First-principles data

An O atom (bonded to 3 Ga at 1.84 to 1.98 Å) in a-In-Ga-O (cation ratio In:Ga = 1:2) (defect-free quenched configuration #1) was studied in r²SCAN (remark: such values missed their lab check; a learned potential made the glass), where its nuclear quadrupole coupling constant C_Q of ¹⁷O equals 3.96 MHz and its asymmetry parameter of the nuclear quadrupole interaction equals 0.80.
An O atom (bonded to 3 In; 4.00 Å from the defect) at interstitial H (charge -1; as a hydroxyl; nearest metals Zn at 2.5 Å, Zn at 2.5 Å, In at 2.6 Å, In at 2.9 Å and In at 3.0 Å) in amorphous In-Ga-Zn oxide (In:Ga:Zn = 4:2:3) was studied in HSE06 on r2SCAN geometries (remark: such values missed their lab check; a learned potential made the glass; it may ionize in a larger cell; metals trap two of the electrons, and in HSE06 such forms are almost never as stable as charge +1), where its nuclear quadrupole coupling constant C_Q of ¹⁷O equals 5.58 MHz.